Simulation summary

r2SCAN+rVV10 gives Al3InPAsSb2 in Amm2 (remark: doubtful: it includes the strain energy of another functional's geometry) an energy of mixing ΔE_mix (reference states: Al4PAsSb2 and In4PAsSb2, both in space group Amm2) of 18.87 meV per atom.